DFT results

With DFT-PBEsol, we obtain for zinc-blende CdTe (space group F4̄3m, cubic) (biaxial ε∥ = +3%, (001) plane) a crystal density of 5.729 g cm⁻³, a mean NN distance of 2.830 angstrom, a minimum distance from Te to its nearest neighbors of 2.830 angstrom, a first-shell Te bond distance (max.) of 2.830 angstrom and a lattice strain perpendicular to the (001) planes of -4.179 %. In experiments on unstrained CdTe (F-43m), the density is 5.85 g/cm³ (300 K).